Calculated properties

At the MACE-MPA-0 (machine-learned potential) level, a neutral Mg-on-Sn antisite (site 1 of 2) in MgPb3Sn2Se6 (space group P3m1) (36-atom cell, from the pure elements) shows a defect formation enthalpy ΔHf of -1.37 eV. According to r²SCAN-L, a neutral phosphorus vacancy (V_P) (next to 2 Ga and 2 In) in tetragonal As2 Ga1 In3 P2 (space group P-4m2, No. 115) (32-atom cell, chemical potentials of the pure elements) (remark: doubtful: it includes the strain energy of another functional's geometry) has a defect formation enthalpy ΔHf of 2.55 eV. According to PBEsol, a neutral Sn-on-Si antisite (site 4 of 4) in Sn3Si4 (space group C2/m) (42-atom cell, Si-rich) has a defect formation enthalpy ΔHf of -0.75 eV. At the SOGGA11 level, a neutral gold vacancy (V_Au) (site 2 of 2) in hexagonal Ag1 Au6 Sn1 (space group P-6m2, No. 187) (24-atom cell, chemical potentials of the pure elements) (remark: doubtful: it includes the strain energy of another functional's geometry) shows a defect formation enthalpy ΔHf of 0.29 eV. According to PBEsol, a neutral gallium vacancy (V_Ga) (site 2 of 3) in tetragonal Ca4 Ga3 Mg1 (space group P4/mmm, No. 123) (32-atom cell, chemical potentials of the pure elements) has a defect formation enthalpy ΔHf of 1.56 eV. According to SevenNet-l3i5 (machine-learned potential), a neutral In vacancy (4-fold site) in Sr2Ag4In3Al (space group P-4m2) (30-atom cell, from the pure elements) has a defect formation enthalpy ΔHf of 0.96 eV. At the SG4 level, a neutral platinum vacancy (V_Pt) (site 2 of 3) in tetragonal Pd3 Pt5 (space group P4/mmm, No. 123) (32-site supercell, μ_Pt at the Pt-rich limit) (remark: doubtful: it includes the strain energy of another functional's geometry) shows a defect formation enthalpy ΔHf of 1.35 eV. According to HSE06, a neutral hydrogen interstitial defect (H_i) in tetragonal La5 Zn3 (space group P4/mmm, No. 123) (32-site supercell, μ_Zn at the Zn-rich limit) (remark: doubtful: it includes the strain energy of another functional's geometry) has a defect formation enthalpy ΔHf of -0.99 eV. At the PBEsol level, a neutral nitrogen vacancy (V_N) (site 6 of 7) in monoclinic Hf2 N7 Ti1 Zr4 (space group Cm, No. 8) (42-atom cell, chemical potentials of the pure elements) shows a defect formation enthalpy ΔHf of 3.40 eV. According to TM, a neutral Ca vacancy (site 2 of 2) in Ca3MgO4 (space group P4/mmm) (32-atom cell, from the pure elements) (remark: doubtful: it includes the strain energy of another functional's geometry) has a defect formation enthalpy ΔHf of 8.66 eV. According to PBEsol, neutral antisite phosphorus on the aluminum sublattice (P_Al) (site 1 of 2) in tetragonal Al4 Ga2 P3 Sb3 (space group P-4m2, No. 115) (24-atom cell, chemical potentials of the pure elements) has a defect formation enthalpy ΔHf of 1.96 eV. At the HSE06 level, a neutral lanthanum vacancy (V_La) in orthorhombic K1 La1 O6 Ti2 (space group Imm2, No. 44) (40-atom cell, chemical potentials of the pure elements) (remark: doubtful: it includes the strain energy of another functional's geometry) shows a defect formation enthalpy ΔHf of 13.60 eV.